Computed values

amorphous phase of InGaZnO4 (270 K/ps quench), Ga atom (bonded to 4 O; 3.81 Å from the defect) at interstitial H (charge -1; as a hydroxyl; nearest metals Ga at 2.5 Å, Zn at 2.6 Å, Zn at 2.7 Å, In at 2.7 Å and Zn at 2.8 Å) by LAK on r²SCAN geometries (remark: such values missed their lab check; a learned potential made the glass; it may ionize in a larger cell; metals trap two of the electrons, and in HSE06 such forms are almost never as stable as charge +1; includes a lasting rearrangement of the glass) → C_Q (e²qQ/h) of ⁷¹Ga 22.1 MHz
amorphous Ga2O3, Ga atom (bonded to 5 O at 1.90 to 2.01 Å) (the lower in coupling of 2 such), defect-free, quenched sample 4 by HSE06 on r²SCAN geometries (remark: such values missed their lab check; a learned potential made the glass) → C_Q (e²qQ/h) of ⁷¹Ga 10.9 MHz